Within DFT (r2SCAN), one added water molecule (whole or as two hydroxyls) in amorphous In-Ga oxide (In:Ga = 3:1) (at a site beside a void where it rests at charge 0 as two hydroxyls, with O bonded to Ga at 1.97 Å, In at 2.23 Å, In at 2.63 Å, and O bonded to Ga at 1.91 Å, In at 2.28 Å) (remark: a learned potential made the glass; not checked against measurements, and a related check on crystals missed; one site in one model) is found to have an energy of two hydroxyls relative to the intact molecule of -0.78 eV.

one H2O molecule incorporated in a-In2O3 (intact or as two OH groups) (at a site beside a void where it rests at charge 0 as two hydroxyls, with O bonded to In at 2.20 Å, In at 2.23 Å, and O bonded to In at 2.20 Å, In at 2.35 Å, In at 2.42 Å) was studied in DD-PBE0 (remark: a learned potential made the glass; not checked against measurements, and a related check on crystals missed; one site in one model), where its energy of two hydroxyls relative to the intact molecule equals -0.61 eV.